DFT results

monoclinic HfO2 [P21/c], W-Mg pair (W_Hf–Mg_Hf), charge -1, spin 1/2, about C1 symmetry, nucleus: Hf with 7 O at 2.04 to 2.23 Å, 3.42 Å from the atom with the most spin | r²SCAN on HSE06 geometries (remark: hardly checked against measurements for such a metal; the isotropic part lacks core polarization) | ¹⁷⁷Hf isotropic hyperfine parameter a_iso 22.7 MHz | dipolar ¹⁷⁷Hf hyperfine coupling constant T (A∥ = a_iso + 2T) 0.75 MHz
HfZrO4 [Pc], Al-Al pair (Al_Hf–Al_Hf), polar orthorhombic phase, Hf and Zr in alternate (001) planes, charge -1, spin 1/2, about C1 symmetry, nucleus: Hf with 7 O at 2.05 to 2.31 Å, 3.61 Å from the atom with the most spin | DFT-HSE06 (remark: this charge is never the stable one; the isotropic part lacks core polarization) | ¹⁷⁷Hf isotropic hyperfine parameter a_iso -6.96 MHz | dipolar ¹⁷⁷Hf hyperfine coupling constant T (A∥ = a_iso + 2T) 0.49 MHz